r²SCAN run on TiNbGaC (space group Pm) finished: mean distance from the Ti site to its 3 nearest neighbours = 2.137 Å